transition state for the gas-phase protolysis reaction GeH4 + (CH3)3CNH2 → GeH3NHC(CH3)3 + H2, reaction path with spin multiplicity 1
functional: ωB97X-D3(BJ)
d(Ge–H) of the breaking bond: 2.10 Å
Mayer bond order of the breaking Ge–H bond: 0.42
d(H–N) of the breaking bond: 1.18 Å
Mayer bond order of the breaking H–N bond: 0.53
length of the developing germanium–nitrogen bond: 1.99 Å
MBO(Ge···N) for the bond being formed: 0.65

second transition state in the aqueous cleavage of the Ge-H bond of GeH2(SiH3)-H (a cluster model of SiGe) by NH2O⁻, 3 further explicit waters, etchant at 1 mol/L, associative path; at this point: Ge-H breaks and H transfer
functional: B3LYP-D4/C-PCM
Ge-H bond distance (bond to the leaving group): 2.198 Å
magnitude of the imaginary vibrational frequency: 823 cm-1